* Pm3̄m ZrRh₃(111) on R3̄c IrF₃(011̄2): r2SCAN+rVV10 with HSE06 band edges (remark: this method failed a lab check: a barrier's change between two metals on one substrate) Schottky barrier to the conduction band 2.38 eV, Schottky barrier to the valence band 0.85 eV
* Pm3̄m SrHg(111) grown on P6₃/mmc Ti₃Al(0001): r2SCAN+rVV10 work of separation per unit area 2.05 J/m2, smallest cross-interface atomic separation 2.78 angstrom, contact potential difference Φ(film) − Φ(substrate) -1.35 eV
* C2/m Sb₂AsS₂(201̄) grown on I4/mmm SrO₂(001): r2SCAN+rVV10 work of separation per unit area 0.40 J/m2, smallest cross-interface atomic separation 2.74 angstrom, dipole-induced potential shift at the interface 0.44 eV
* 2D heterostructure MoSeTe/W₀.₅Mo₀.₅Se₂: HSE06 with r2SCAN's spin-orbit shift calculated bandgap of the bottom layer 1.759 eV, calculated bandgap of the top layer 1.592 eV
* ZnSe₀.₅₆₂₅S₀.₄₃₇₅/ZnTe₀.₃₇₅S₀.₆₂₅ heterostructure on GaAs(001): HSE06 with spin–orbit coupling CBO (second layer − the first layer) 0.083 eV, VBO (first layer − the second layer) -0.595 eV, calculated bandgap of the first layer 2.542 eV, calculated bandgap of the second layer 2.030 eV
* Im3̄m Li(111) grown on I4mm Pb₂ZrTiO₆(110) [perovskite (100)]: r2SCAN+rVV10 smallest cross-interface atomic separation 1.80 angstrom, dipole-induced potential shift at the interface 0.00 eV
* Zn(0001)/B-type pentoxide-structured Nb₂O₅(111): r2SCAN+rVV10 (remark: this method failed a lab check: a work of adhesion's change between two substrates) interface separation energy 0.48 J/m2, adhesion work (no more than twice the surface energy of the metal) 0.48 J/m2, wetting angle θ 99 deg
* P6₃mc BeO(101̄0)/Pnma Sr₂Sn(101) heterostructure: r2SCAN+rVV10 with HSE06 band edges VBO (film − the substrate) -5.19 eV, CBO (film − the substrate) 3.88 eV
* Cmcm FeAl₆(001) grown on P1̄ In₄Sn₃O₁₂(001): r2SCAN+rVV10 smallest cross-interface atomic separation 1.74 angstrom, dipole-induced potential shift at the interface -0.22 eV
* Fm-3m NbN(100) on F-43m GaAs(110): r2SCAN+rVV10 with HSE06 band edges (remark: this method failed a lab check: a barrier's change between two metals on one substrate) Schottky barrier to the conduction band 0.98 eV, Schottky barrier to the valence band 0.33 eV; vs measured: NbN on GaAs: Schottky barrier for electrons 0.73 eV (n-type, after 800 C 10 s anneal, I-V)
* crystalline TiWN₂ on a-HfO₂, with 4.5 O/nm² at the interface: r²SCAN (remark: a learned potential made the glass; this method failed its lab check) effective work function 4.872 eV
* Pnma Ca2GeO4(010) on F-43m ZnS(110): r2SCAN+rVV10 with HSE06 band edges VBO (film − the substrate) -1.75 eV, CBO (film − the substrate) 0.30 eV